Computed values

[B2GP-PLYP-D3(BJ)//ωB97X-D3(BJ)] gas-phase dissociation AsHPh → AsH + Ph (remark: not checked against measurements): dissociation energy at 0 K = 3.08 eV
[ωB97M-V//ωB97X-D3(BJ)] Si2H5Cl → Si2H5 + Cl (gas phase), parent molecule: chlorodisilane (remark: not checked against measurements): dissociation energy at 0 K = 4.58 eV
[B2GP-PLYP-D3(BJ)//ωB97X-D3(BJ)] the gas-phase dissociation Htfac → CH3C(O)CHC(CF2)OH + F, parent molecule: trifluoroacetylacetone (enol) (remark: not checked against measurements): dissociation energy at 0 K = 4.89 eV
[ωB97M-V//ωB97X-D3(BJ)] RhH(PF3)3 → Rh(PF3)3 + H (gas phase) (remark: not checked against measurements): dissociation energy at 0 K = 3.17 eV
[CCSD(T)//ωB97X-D3(BJ)] PI3 → PI2 + I (gas phase) (remark: not checked against measurements): dissociation energy at 0 K = 1.78 eV
[PBE0-D3(BJ)//ωB97X-D3(BJ)] gas-phase dissociation Ti(NEt2)2 → Ti(NEt2) + NEt2 (remark: not checked against measurements; a ground state's spin is unsure): dissociation energy at 0 K = 3.42 eV
[PBE0-D3(BJ)//ωB97X-D3(BJ)] gas-phase dissociation GaMe(OMe) → Ga(OMe) + CH3 (remark: not checked against measurements): dissociation energy at 0 K = 0.94 eV
[B2GP-PLYP-D3(BJ)//ωB97X-D3(BJ)] gas-phase dissociation InH3(SMe2) → InH3 + Me2S (remark: not checked against measurements): dissociation energy at 0 K = 0.70 eV
[PBE0-D3(BJ)//ωB97X-D3(BJ)] gas-phase dissociation Ge(tBu)Cl3 → Ge(tBu)Cl2 + Cl (remark: not checked against measurements): dissociation energy at 0 K = 3.94 eV
[ωB97M-V//ωB97X-D3(BJ)] reaction Zn(O2CH)2(g) → Zn(O2CH)(g) + O2CH(g) (remark: not checked against measurements): dissociation energy at 0 K = 4.55 eV
[r2SCAN-D4//ωB97X-D3(BJ)] the gas-phase dissociation AlH2(AsH3) → AlH(AsH3) + H (remark: not checked against measurements): dissociation energy at 0 K = 2.57 eV
[ωB97M-V//ωB97X-D3(BJ)] TiCl3I → TiCl2I + Cl (gas phase) (remark: not checked against measurements; unsure, as CCSD(T) disagrees): dissociation energy at 0 K = 3.61 eV